Calculated properties

trigonal Ce2O3 (space group #164) / a test of r²SCAN+U's magnetic order (no splitting calculated) (remark: not an altermagnet) / average altermagnetic spin splitting (HSE06): 0.000 eV
rhombohedral V5LiO7F (space group #160) / a test of r²SCAN+U's magnetic order (no splitting calculated) / average altermagnetic spin splitting (HSE06): 0.000 eV
monoclinic FeMnF6 (space group #15) / HSE / average altermagnetic spin splitting (HSE06): 0.107 eV
tetragonal GeMoO4 (space group #109) / a test of r²SCAN+U's magnetic order (no splitting calculated) (remark: not an altermagnet) / average altermagnetic spin splitting (HSE06): 0.000 eV
monoclinic MoNb2O6 (space group #13) / a test of r²SCAN+U's magnetic order (no splitting calculated) (remark: not an altermagnet) / average altermagnetic spin splitting (HSE06): 0.000 eV
monoclinic Ti2O3 (space group #15) / a test of r²SCAN+U's magnetic order (no splitting calculated) (remark: not an altermagnet) / average altermagnetic spin splitting (HSE06): 0.000 eV
orthorhombic NiSHBr (space group #31) / HSE / average altermagnetic spin splitting (HSE06): 0.111 eV
orthorhombic AgF2 (space group #24) / HSE / average altermagnetic spin splitting (HSE06): 0.104 eV
tetragonal Mo2CsBr6Cl (space group #141) / HSE / average altermagnetic spin splitting (HSE06): 0.049 eV
tetragonal CrBiO4 (space group #109) / a test of r²SCAN+U's magnetic order (no splitting calculated) / average altermagnetic spin splitting (HSE06): 0.000 eV
β-Cu2As2O7 / a test of r²SCAN+U's magnetic order (no splitting calculated) (remark: not an altermagnet) / average altermagnetic spin splitting (HSE06): 0.000 eV
monoclinic Fe2Se3 (space group #15) / a test of r²SCAN's magnetic order (no splitting calculated) / average altermagnetic spin splitting (HSE06): 0.000 eV
monoclinic V8DyO12 (space group #15) / a test of r²SCAN+U's magnetic order (no splitting calculated) / average altermagnetic spin splitting (HSE06): 0.000 eV
Ni6FeO7 (space group C2) / HSE / average altermagnetic spin splitting (HSE06): 0.518 eV
AlV2O4 (space group I41/amd) / HSE / average altermagnetic spin splitting (HSE06): 0.227 eV
YMn2Cm2O4NCl2 (space group P-4m2) / HSE / average altermagnetic spin splitting (HSE06): 0.070 eV
triclinic NbFeCa2O6 (space group #1) / a test of r²SCAN's magnetic order (no splitting calculated) (remark: not an altermagnet) / average altermagnetic spin splitting (HSE06): 0.000 eV
orthorhombic MoNBr2 (space group #40) / a test of r²SCAN+U+rVV10's magnetic order (no splitting calculated) (remark: not an altermagnet, but too close in energy to one to be ranked) / average altermagnetic spin splitting (HSE06): 0.000 eV
monoclinic CuP2O6 (space group #15) / a study of an altermagnet's splitting in HSE06 (with r²SCAN's k-mesh correction) (remark: from a coarse k-mesh) / average altermagnetic spin splitting (HSE06): 0.019 eV
orthorhombic Ce2Cl5F2 (space group #65) / a test of r²SCAN+U's magnetic order (no splitting calculated) (remark: not an altermagnet) / average altermagnetic spin splitting (HSE06): 0.000 eV
Fe2MoO6 (space group Cc) / HSE / average altermagnetic spin splitting (HSE06): 0.129 eV
NaNiO2 (space group C2/c) / a test of r²SCAN's magnetic order (no splitting calculated) / average altermagnetic spin splitting (HSE06): 0.000 eV
orthorhombic CoIBr (space group #24) / a study of an altermagnet's splitting in HSE06 (with r²SCAN+rVV10's k-mesh correction) (remark: from a coarse k-mesh) / average altermagnetic spin splitting (HSE06): 0.079 eV
tetragonal MnGeO4 (space group #109) / a study of an altermagnet's splitting in HSE06 (with r²SCAN's k-mesh correction) (remark: from a coarse k-mesh) / average altermagnetic spin splitting (HSE06): 0.051 eV
CuFeVO5 (space group Pnnm) / a test of r²SCAN's magnetic order (no splitting calculated) (remark: not an altermagnet) / average altermagnetic spin splitting (HSE06): 0.000 eV
tetragonal RuAlO4 (space group #113) / a test of r²SCAN's magnetic order (no splitting calculated) (remark: not an altermagnet) / average altermagnetic spin splitting (HSE06): 0.000 eV
triclinic Fe2Ba2O5 (space group #1) / a test of r²SCAN's magnetic order (no splitting calculated) (remark: not an altermagnet) / average altermagnetic spin splitting (HSE06): 0.000 eV
rhombohedral VLiF3 (space group #161) / a test of r²SCAN+U's magnetic order (no splitting calculated) (remark: not an altermagnet) / average altermagnetic spin splitting (HSE06): 0.000 eV
tetragonal V3O4 (space group #141) / HSE / average altermagnetic spin splitting (HSE06): 0.083 eV
Ba3Ti4O9 (space group C2) / a test of r²SCAN+U's magnetic order (no splitting calculated) (remark: not an altermagnet) / average altermagnetic spin splitting (HSE06): 0.000 eV
orthorhombic CuAgK4SiF12 (space group #71) / a test of r²SCAN+U+rVV10's magnetic order (no splitting calculated) (remark: not an altermagnet) / average altermagnetic spin splitting (HSE06): 0.000 eV
trigonal Ru2BiO6 (space group #162) / a test of r²SCAN's magnetic order (no splitting calculated) (remark: not an altermagnet) / average altermagnetic spin splitting (HSE06): 0.000 eV